Au2NbTa (space group No. 123)
functional: r2SCAN
V/N: 17.3 Å3/atom